Calculated properties

When ordered Al₀.₂Ga₀.₈As (space group I4̄) is calculated with PBEsol, the conduction-band effective mass is 0.04 m₀.
When cubic perovskite RbPbBr₃ is calculated with PBEsol, the conduction-band effective mass is 0.19 m₀.
We ran r²SCAN on ordered InHf₀.₅Zr₀.₅Si (space group P3̄m1) (under 8 GPa) and found that its calculated E_g is 0.00 eV.
When Pb₃CdSSe₃ (space group R3m) (under biaxial strain of -2% in the (0001) plane) is calculated with PBE, the volume is 27.4 Å^3/atom.
We ran rev-vdW-DF2 on SnSb₂Se₂Te₂ (space group R3m) (+1% axial strain in the [11̄00] direction) and found that its volume is 29.8 Å^3/atom.
We ran PBE on ZnSe (ε_biax = +2% in the (111) plane, all other strains zero) (remark: doubtful) and found that its static dielectric constant ε_0 is 11.6. Experiment gives unstrained ZnSe (zincblende, F-43m) a static permittivity of 9.2.
When ScSbSeTe2 (space group Cm) is calculated with PBEsol, the volume is 28.4 Å^3/atom.
We ran PBE+D3(BJ) on VMoSe₂Te₂ (space group P3m1) and found that its E_form is -0.47 eV atom⁻¹.